Simulation summary

VO₂(110) in Cmcm, #63, 4.7 Å slab / HSE06 / electron affinity: 4.93 eV